Calculated properties

ωB97X predicts that CsSnTeS2 (P1) has a cell volume per atom of 36.9 Å3/atom.
AM05 predicts that intermetallic MgAl5 (P-62m) has a cell volume per atom of 17.0 Å3/atom.